Within DD-RSH-CAM with spin-orbit coupling, CsSbS$_2$ (#15) is found to have a calculated minimum direct energy gap less the fundamental gap with the dielectric-dependent range-separated hybrid DD-RSH-CAM of 0.00 eV.